Calculated properties

bare Ru(0001) slab, surface Ru atom (bonded to 9 Ru, and to O of the adsorbate; level with the adsorbate-free surface's top heavy atom; one of 3 alike) beside the adsorbed product of the step Cu(acac)2 → Cu(acac)* + acac*, adsorbed at an areal density of 0.99/nm² / r2SCAN on r2SCAN+rVV10 geometries (remark: the product may have lower forms) / Bader effective charge of ruthenium in the ground state 0.18 e / final-state Bader charge of Ru, including the core-hole charge -0.12 e / range of initial-state Ru 3d5/2 core-level shifts among like atoms (max − min) 0.07 eV